gaseous GeCl3(OMe), name: trichloro(methoxy)germane; binary-encounter-Bethe (BEB) theory on Hartree-Fock orbitals with an ωB97M-V threshold (remark: not checked against measurements); peak electron-impact TICS: 15.3 Å²; electron energy at the ionization cross section maximum: 76 eV
α-cristobalite SiO2(101) with 4.9 single Si-OH groups per nm², reaction O-Zr(C5H5)(NMe2)2* + H2O → O-Zr(C5H5)(NMe2)(OH)* + HNMe2 (co-reactant's ligand exchange; following O-H* + ZrCp(NMe2)3 → O-Zr(C5H5)(NMe2)2* + HNMe2; the grafted Zr is bonded to one O of the surface), surface supercell of 1.63 nm²; ωB97M-V//r²SCAN+rVV10 (remark: r2SCAN+rVV10 missed its lab check on barriers; a barrierless path may exist); activation energy from the adsorbed state: 0.25 eV; E_TS − E(separated reactants): -0.41 eV; activation energy of the reverse reaction starting from the adsorbed products: 0.64 eV; overall activation energy, largest rise from any state to a later one, with desorption included: 0.40 eV
one F atom replacing one O atom in amorphous In-Ga-Zn oxide (In:Ga:Zn atomic ratio 10:1:1), at an O site originally bonded to In at 2.08 Å, Zn at 2.09 Å, In at 2.11 Å, In at 2.52 Å, Fermi level at the conduction band minimum, against ½F2 and ½O2; r²SCAN (remark: a learned potential made the glass; not checked against measurements; one site in one model; may include the glass's own relaxation); formation energy of the defect in the +1 charge state: -1.76 eV
monoclinic HfO2, sulfur substituting for oxygen (S_{O}), O site with 3 Hf ligands, mean bond length 2.08 Å, net spin moment 1 μB when the charge is +1 and 0 μB when it is 0; r²SCAN (remark: it has rearranged away from the named sites; one charge is never the lowest (negative U); such values missed their lab check); emission FWHM at 0 K for electron capture in charge state +1: 0.57 eV
freestanding (110)-oriented film of rocksalt GaN (Fm-3m, 5 cation layers thick), pristine surface; r²SCAN+rVV10 (remark: not checked against measurements; it may have no barrier to the lower form; only metastable); average bond length in cation layer 1 from the surface (averaged over both surfaces): 2.065 Å; average bond length in cation layer 2 from the surface (averaged over both surfaces): 2.073 Å; average bond length in cation layer 3 from the surface (averaged over both surfaces): 2.125 Å
low-density a-InGaZnO4 model with ρ = 5.24 g·cm⁻³, O atom (bonded to 1 In, 1 Ga and 1 Zn; 3.12 Å from the defect) at interstitial H (charge -1; as H on metal; nearest metals Ga at 1.6 Å, Ga at 2.5 Å, In at 2.7 Å, Ga at 3.2 Å and Ga at 3.8 Å); r²SCAN (remark: not checked against measurements; a learned potential made the glass; usually not the lowest form at this charge; without the cell's charged background, about 0.2 eV higher per unit of positive charge; with the core hole its sign may differ); O 1s binding energy shift in the initial-state approximation, relative to the O mean in the pristine film: -0.60 eV; initial-state O 1s core-level binding energy shift relative to the same atom in the defect-free structure: -0.01 eV
interstitial H in amorphous Ga-Zn-O with an Ga/Zn atomic ratio of 1/5, 150-atom cell, configuration 5, Fermi energy at the conduction band edge, ½H2 reference; r²SCAN (remark: a learned potential made the glass; the activation energy is too high, to judge by measurements); E_form,min + E_mig (long-range), charge +1: 0.23 eV
surface reaction NiHCl_ads → NiCl_ads + H_ads on NiAl(110), Al/Ni termination; RPBE//rev-vdW-DF2 (remark: this method puts whole depositions too far uphill); reaction energy at infinite separation of the adsorbed species: 0.11 eV
a-In–Ga–Zn–O with cation ratio In:Ga:Zn = 1:4:1, O atom (bonded to 3 Ga; 2.98 Å from the defect) at an O vacancy (charge 0; the missing O was bonded to 1 In and 2 Ga; nearest metals In at 1.1 Å, Ga at 1.5 Å, Ga at 3.2 Å, Ga at 3.3 Å and Ga at 3.4 Å); r²SCAN (remark: not checked against measurements; a learned potential made the glass; includes a lasting rearrangement of the glass; with the core hole its sign may differ); O 1s binding energy shift in the initial-state approximation, relative to the O mean in the pristine film: 0.51 eV; initial-state O 1s core-level binding energy shift relative to the same atom in the defect-free structure: -0.43 eV
SiBr3Cl on Si-terminated tetragonal WSi2(112); rev-vdW-DF2 (remark: this method missed its lab check); chemisorption or physisorption energy (negative if bound): -0.52 eV; formation energy referenced to gas-phase HCl, SiH4, HBr and H2: -3.55 eV
TiN(111), with a full layer of O in the places of the next N, and H on one O in three, Br atom (bonded to Hf; accepting an H bond from O; one of 4 alike) of intact adsorbed HfBr4, coverage 1.08 per nm²; PBEsol ΔSCF on r²SCAN+rVV10 geometries (remark: its lab check passed, but had no case like this; an idealized termination); Br 3d5/2 XPS peak position on a Fermi-referenced binding-energy scale calibrated with one measured line: 68.99 eV
N dopant at the O site of amorphous In-Ga-O with cation ratio In:Ga = 1:1, at an O site with original Ga–O bonds of 1.98 and 2.04 Å and In–O bonds of 2.16 and 2.54 Å; HSE (remark: a learned potential made the glass; not checked against measurements, and a related check on crystals missed; the RPA puts such levels lower in energy; one site in one model); transition level (+1/-1) below E_c: 0.80 eV
Al3Pd2 in No. 164, antisite mixing between the sublattices, long-range order parameter S = 0.75, with 1 fully ordered and 0 fully disordered, static lattice, directionally averaged; PBEsol + Kubo-Greenwood (remark: not checked against measurements); electrical resistivity in the T → 0 limit: 63.6 μΩ cm
gas-phase dissociation NsBu2⁺ (rearranged) → CH3CH2CH(CH3)NC(CH3)CH2CH3⁺ + H, parent molecule: di-sec-butylaminyl radical; ωB97M-V//ωB97X-D3(BJ) (remark: not checked against measurements); ΔE_diss(0 K): 4.69 eV
organosilicate glass (SiCOH) with two methyl groups to three Si (modelled as Si27C18O45H54), reaction Si-CH3 + H2O → Si-OH + CH4 of one molecule with one Si-CH3 bond, mean over 3 typical bonds; r²SCAN on r²SCAN+rVV10 geometries (remark: the same calculation in r2SCAN+rVV10 missed its lab check on reaction energies; the glass is a bond-switching model); ΔE_r (free gas + empty glass → reacted glass + free gaseous byproduct, < 0 if favorable): -1.28 eV
an α-In2Se3-type monolayer of Ga2S3, at +1% biaxial strain, in a form with sixfold metals and the middle anion moved along a lattice vector, on the polar form's lattice; LDA (remark: not checked against measurements); energy relative to the polar form: 120.74 meV per 5-atom cell
the product complex of the gas-phase reaction CH3CH2OH + Si(OCH3)(OSiH3)3 → CH3OH + Si(OSiH3)3(OCH2CH3), singlet; second reactant: a molecular model of a methoxy group; surface modeled: silica; ωB97X-D3(BJ); H–O separation for the bond that undergoes scission in the reaction: 2.03 Å; H-O Mayer bond order (bond broken by the reaction): 0.03; Si–O separation for the bond that undergoes scission in the reaction: 2.97 Å; Si-O Mayer bond order (bond broken by the reaction): 0.05; hydrogen–oxygen distance for the bond that the reaction forms: 0.97 Å; MBO(H–O) for the bond formed during the reaction: 0.94
gas-phase reaction Ru(dmbd)(CO)3 → Ru(dmbd)(CO)2 + CO, dmbd: 2,3-dimethylbutadiene; a collision-limit estimate on r²SCAN-D4//PBE0-D3(BJ) (remark: not checked against measurements); upper bound on log10(k∞/s⁻¹) at 200 °C: -1.9; upper bound on log10(k∞/s⁻¹) at 300 °C: 1.7; upper bound on log10(k∞/s⁻¹) at 400 °C: 4.2
amorphous Si3N4 with 4.3 NH2 and 4.3 NH per nm², reaction [C11H19O2]* + RuO4 → [C11H19O2]O2RuO2* at a full inhibitor layer of 2,2,6,6-tetramethyl-3,5-heptanedione (enol) (bound by Hthd + NH2* → C11H19O2* + NH3; 1.7 per nm²), 1.16 nm² cell; HSE06-D3(BJ)//r²SCAN+rVV10 (remark: not checked against measurements; its edge-sharing tetrahedra may be unusually reactive; one patch of a glass that a learned potential made; the slab has a lower form); energy of the transition state with respect to the separated reactants: 0.53 eV; reaction energy to the adsorbed products, relative to the separated reactants: -1.40 eV
indium gallium oxide (amorphous, 2 In per 1 Ga), In atom (bonded to 5 O; to 6 O without the defect; 2.46 Å from the defect) at an O vacancy (charge +2; the missing O was bonded to 2 In and 1 Ga; nearest metals Ga at 1.8 Å, In at 2.5 Å, In at 2.6 Å, In at 2.9 Å and In at 3.4 Å); LAK on r²SCAN geometries (remark: such values missed their lab check, which had only other elements; a learned potential made the glass; includes a lasting rearrangement of the glass; the sign means little, as η is near 1); ¹¹⁵In NMR quadrupolar coupling parameter C_Q: -256 MHz
Ru substituted at the Cu position in non-crystalline Cu50Zr50, averaged over sites; RPBE on r²SCAN geometries (remark: not checked against measurements; a learned potential made the glass; some hops end in hardly any well; only 2 sites gave a value; sites were chosen for an easy hop of the host's atom); hopping barrier to a neighbouring vacant Cu site: 1.13 eV
dissociative attachment process e + FeOBr2 → O + FeBr2⁻ in the gas phase; ωB97M-V//ωB97X-D3(BJ) (remark: not checked against measurements; unsure, as CCSD(T) disagrees); thermodynamic threshold (T = 0 K): -0.41 eV
AlN(0001) with 3/4 ML NH2 and 1/4 ML NH3 on the top-layer Al atoms, (dimethylamino)trimethylsilane adsorbed, supercell area of 1.00 nm²; transition-state theory on ωB97M-V//r²SCAN+rVV10 (remark: not checked against measurements; the polar slab has an unscreened field); Arrhenius E_des for intact molecular desorption at 250 °C: 0.56 eV; lg(k_des/s⁻¹), molecular desorption, T = 150 °C: 10.6; lg(k_des/s⁻¹), molecular desorption, T = 250 °C: 11.9; lg(k_des/s⁻¹), molecular desorption, T = 350 °C: 12.8
gas-phase reaction SiI3OH → SiI2O + HI; r²SCAN-D4//PBE0-D3(BJ) (remark: the same calculation in ωB97M-V missed its lab check on main-group barriers; the saddle lies below the separated products); activation enthalpy ΔH‡ at 298 K, one step: 212.9 kJ/mol